Calculated properties

| formula | space group | functional | remark | electron effective mass [m_0] |
|---|---|---|---|---|
| NaCu2PSe2S2 | Fmm2 | r2SCAN | doubtful | 0.25 |
| Li5PS | No. 123 | PBEsol+D3(BJ) | - | 0.52 |
| B7P2As3Sb2 | No. 160 | LDA | - | 0.32 |
| calcium gold oxide CaAuO2 | No. 12 | LMBJ | - | 0.47 |